Ni_i diffusion in hexagonal BN (net charge 0) was studied in hybrid DFT (HSE06), where its Em in the (0 0 1) plane equals 0.01 eV.

The (103) surface of SmRu2Ge2 (I4/mmm) (ending in Ru over Ge) was studied in DFT (r2SCAN), where its E_surf equals 1.54 J/m^2.

The (101) face of ZnBa2N2 (No. 139) (terminated by Ba over N, from the bulk band edges) was studied in hybrid DFT (HSE06) (remark: The ionisation energy lies outside the usual range, so it may be wrong), where its EA equals 0.69 eV.

The point defect V_O in ordered Cd0.2Zn0.8O (No. 119) (4f site at (0, 0.5, 0.06), at the chemical potential limit giving the lowest defect formation energy) was studied in r²SCAN with HSE06 band edges (remark: further charges may be stable), where its defect formation energy ΔHD,q (q = +2, EF = EV) equals -1.63 eV and its defect formation energy ΔHD,q (q = 0, EF = EV) equals 0.45 eV.

Ag3Cu3P2S8 (P1) was studied in r²SCAN with HSE06 band edges (remark: only lower bounds), where its p-type pinning energy E_pin(p) − E_VBM equals -0.74 eV and its n-type doping limit below the CBM equals 1.37 eV.

Within r²SCAN+rVV10, a randomly substituted solid solution of Cu0.25Ag0.75InTe2 (No. 122) is found to have a mixing energy of 3.0 meV atom⁻¹, an interaction parameter Ω of 0.063 eV per shared site, a density of 5.97 g cm⁻³ and a volume expansion relative to Vegard's rule of -0.1 %.

Within DFT (r2SCAN), CuAg2PSe4 (No. 82) is found to have an energy above hull (E_hull) of 13 meV atom⁻¹, an E_coh per atom of 3.06 eV per atom and a density of 5.57 g cm⁻³.

Within DFT (r2SCAN), the (101) face of Al2Eu3P4 (No. 15) (terminated by Al over P) is found to have an E_surf of 0.65 J/m^2.

The (100) face of RuPr3O7 (No. 38) (terminated by 2 O over PrRu and, on the other side, terminated by Pr2O3 over 2 O) was studied in DFT (r2SCAN), where its average surface energy equals 1.23 J/m^2, its filled surface-state position with respect to the VB maximum equals 0.74 eV and its average isotropic surface stress (positive = tensile) equals 0.2 N/m.

Within DFT (r2SCAN), the (110) face of filled β-Mn-type Pd2Mo3N (terminated by 2 Mo over 2 Pd) is found to have a work function of 4.41 eV.

A neutral Fe vacancy in MnFe2Ge3 (Cmmm) (Fe-rich) was studied in DFT (r2SCAN), where its formation energy before relaxation equals 1.13 eV and its net magnetic moment change Δμ equals 1.6 μB.

The (100) face of Mo2V5 (No. 12) (terminated by V over Mo, V and V and, on the other side, terminated by Mo over V and V) was studied in DFT (r2SCAN), where its average surface energy equals 2.98 J/m^2 and its average isotropic surface stress (positive = tensile) equals 2.4 N/m.

Within PBE0, the (Be_Ga–Hf_Ga) defect complex in β-Ga2O3 is found to have an E_bind for Be_Ga^{0} + Hf_Ga^{+} → (Be_Ga-Hf_Ga)^{+} (positive = bound) of 0.11 eV and an E_bind for Be_Ga^{-} + Hf_Ga^{+} → (Be_Ga-Hf_Ga)^{0} (positive = bound) of 0.58 eV.

A random alloy of Ni0.25Mg1.75GeO4 (Fd-3m) was studied in r²SCAN+U, where its mean atomic volume equals 10.0 Å³/atom.

The point defect Ag_i in β-Si3N4 was studied in hybrid DFT (HSE06), where its zero-phonon line for hole capture in charge state 0 equals 4.51 eV, its E_rel (h⁺ capture at q = 0) equals 0.83 eV, its mean phonon energy ħω for hole capture at q = 0 equals 77 meV, its lower bound on the HR factor for hole capture at charge 0 equals 10.7, its classical barrier for nonradiative hole capture in charge state 0 equals 4.11 eV and its Eem (radiative h⁺ capture, initial charge 0) equals 3.69 eV.

Within DFT (r2SCAN), the (110) surface of GaAlTeO6 (P42nm) (ending in 3 O over Ga2Al2Te2O6) is found to have a filled surface-state position with respect to the VB maximum of 1.14 eV, an energy of the lowest unoccupied surface state below the CBM of 1.00 eV and a half the trace of the surface stress tensor (tensile positive) of 0.9 N/m.

Within DFT (r2SCAN), the neutral point defect V_Y in In8CoY2 (No. 123) (Y-rich regime) is found to have a formation enthalpy of 2.24 eV.

The (011) face of TaBa3As3O (No. 62) (terminated by BaAs over BaAs and TaO, from the bulk band edges) was studied in r²SCAN+rVV10, where its EA equals 2.29 eV.

The (001) surface of Ba3Lu2O6 (I4/mmm) (ending in O over Ba, from the bulk band edges) was studied in DFT (r2SCAN), where its EA equals 1.55 eV.

Sn_i diffusion in garnet Al5Y3O12 (net charge +4) was studied in DFT (r2SCAN) (remark: r2SCAN's barrier changed by -0.30 eV from the smaller supercell to the larger, so it may not be converged in the cell's size; In r2SCAN a form with the displaced host atom further from the guest, or the host further rearranged, lies up to 0.2 eV below the lowest compact form), where its migration barrier for 3D diffusion equals 1.94 eV.

The point defect V_O in GaNaO2 (No. 33) (Wyck. 4a, frac. coords. 0.04 0.59 0.36, most defect-favoring growth limit) was studied in r²SCAN with HSE06 band edges (remark: further charges may be stable), where its defect formation enthalpy with the Fermi energy at midgap equals 0.54 eV.

TiMnSe4 (No. 10) was studied in r²SCAN+rVV10, where its calculated bandgap in the monolayer limit equals 0.00 eV.

The (201) face of InPd2La2 (No. 127) (terminated by Pd over La) was studied in DFT (r2SCAN), where its change in distance of the outermost Pd atoms from the slab midplane on relaxation equals -0.31 Å.

The (111) face of double perovskite NbInBa2O6 (terminated by a half-occupied layer of In over BaO3, from the bulk band edges) was studied in hybrid DFT (HSE06), where its EA equals -0.10 eV.